First-principles data

Within SevenNet-0 (machine-learned potential), In<sub>2</sub>Ga<sub>2</sub>AsSb<sub>3</sub> in Pmm2 is found to have a bulk modulus of 40 GPa.
Cs<sub>2</sub>PdS<sub>2</sub> in Immm was studied in PET-OMAD-S (machine-learned potential), where its bulk modulus equals 34 GPa.
Within DFT-r2SCAN, ZnTl2 in I4/mcm (remark: doubtful: it relaxed to a cell whose proportions differ from the given one's by over 8%) is found to have a bulk modulus of 35 GPa.
Within PET-OMAD-S (machine-learned potential), Pd<sub>5</sub>AuIn<sub>2</sub> in I4/mmm is found to have a bulk modulus of 157 GPa.
HfGeO<sub>4</sub> in I4<sub>1</sub>/amd was studied in DFT-PBEsol, where its bulk modulus equals 217 GPa. In experiments on HfGeO4 (I41/a), the bulk modulus is 242 GPa.
SnTeSe4 in C2/m was studied in PET-OMat-S+D3(BJ) (machine-learned potential), where its bulk modulus equals 35 GPa.
Hg<sub>3</sub>SSe<sub>2</sub> in I-4m2 was studied in PET-OMat-S (machine-learned potential), where its bulk modulus equals 43 GPa.
Within DFT-PBEsol, Sn3Ge3S4Te2 in Cm is found to have a bulk modulus of 37 GPa.